Simulation summary

rev-vdW-DF2 gives HBr(ads) → Br(ads) + H(ads) on Mo3Si(110) (Si termination) with 7.4 Br nm⁻² preadsorbed (cell cross-section 1.35 nm^2) (remark: the layer rearranges into a higher form than its reference, and a lower one may exist) a Br-H distance in the transition state (breaking bond) of 1.73 Å, a magnitude of the transition state's imaginary frequency (rigid slab) of 762 cm-1, a net Bader charge on the adsorbate in the transition state of -0.36 e and a zero-point correction to the forward barrier of -0.08 eV.